Simulation summary

When the reaction PH3(g) → PH2* + H* (dissociative adsorption; PH2 goes to the Ga atom and H to the P atom) at two bonded surface atoms (bare Ga and bare P) on bare In$_{0.5}$Ga$_{0.5}$P(110) (in-plane supercell area 1.36 nm²) is calculated with r²SCAN+rVV10 (remark: this method missed its lab check on barriers; one random arrangement of the alloy), the activation barrier (from the adsorbed state) is 1.19 eV, the transition-state energy (relative to the separated reactants) is 0.39 eV and the reverse barrier is 1.19 eV.
When the reaction O-H* + TiCl4 → O-TiCl3* + HCl on a-HfO$_{2}$ with a surface OH coverage of 6.7 per nm² (in-plane cell area 1.19 nm²) is calculated with HSE06-D3(BJ)//r²SCAN+rVV10 (remark: r2SCAN+rVV10 missed its lab check on barriers; includes a surface proton's move; one patch of a glass that a learned potential made; the adsorbed molecule has a nearly broken bond), the activation barrier (from the adsorbed state) is 0.90 eV.
When the etch step (*O)SiF3 + CH3F(g) → *OCH3 + SiF4(g) (CH3F breaking the last Si-O back bond; once the site has reacted with 2 HF) on α-cristobalite SiO$_{2}$(101) at a single-silanol coverage of 4.9 groups/nm² (A$_{cell}$ = 1.63 nm²) is calculated with HSE06-D3(BJ)//r²SCAN+rVV10 with a ωB97M-V cluster correction (remark: r2SCAN+rVV10 missed its lab check on barriers; a higher saddle may lie on the way; the saddle covers only a later part of the step), the activation barrier (from the adsorbed state) is 2.66 eV and the transition-state energy (relative to the separated reactants) is 2.31 eV.
When the reaction SiH3(nBu) → C4H11Si* + H* (by C-H scission, with the H going to the surface's N; SiH3(nBu) = butylsilane) on clean (100) surface of TiN (in-plane cell area 1.16 nm²) is calculated with RPBE//r²SCAN+rVV10 (remark: r2SCAN+rVV10 missed its lab check on barriers), the activation barrier (from the adsorbed state) is 1.66 eV and the transition-state energy (relative to the separated reactants) is 2.19 eV.
When the etch step (*Ge)3GeCl + HF(g) → (*Ge)3GeF + HCl(g) (HF replacing Cl) on Ge(111), with one Cl on each top Ge atom (1.25 nm² cell) is calculated with rev-vdW-DF2//r²SCAN+rVV10 (remark: r2SCAN+rVV10 missed its lab check on barriers), the activation barrier (from the adsorbed state) is 1.04 eV, the transition-state energy (relative to the separated reactants) is 0.91 eV and the reverse barrier (from the adsorbed products) is 0.74 eV.
We ran rev-vdW-DF2//r²SCAN+rVV10 on the ligand transfer O* + NbF5 → O-NbF4* + F*, which hands F to a top Mo atom (originally bonded to 6 O) on adsorbate-free α-MoO$_{3}$(010) (1.29 nm² slab cell) (remark: not checked against measurements; a higher saddle may lie on the way; a lower path may exist; the slab may be too thin) and found that its activation barrier (from the adsorbed state) is 1.04 eV, its transition-state energy (relative to the separated reactants) is 0.55 eV, its reverse barrier is 0.36 eV and its overall barrier (largest rise from any state to a later one) is 1.04 eV.
We ran optB88-vdW//r²SCAN+rVV10 on the reaction C4H9S* → C4H8 + SH* at a full inhibitor layer of butanethiol (bound by BuSH → C4H9S* + ½ H2; 6.1 per nm²) on clean Co(0001) (in-plane cell area 1.47 nm²) (remark: r2SCAN+rVV10 missed its lab check on layers' densities and losses; a higher saddle may lie on the way) and found that its activation barrier is 2.09 eV.
When the etch step (*Si)SiH(OH)2 → *SiH + Si(OH)2(g) (Si(OH)2 leaving) on Si(111), with one H on each top Si atom (1.15 nm² cell) is calculated with HSE06-D3(BJ)//r²SCAN+rVV10 (remark: r2SCAN+rVV10 missed its lab check on barriers), the activation barrier is 2.17 eV and the reverse barrier (from the adsorbed products) is 0.61 eV.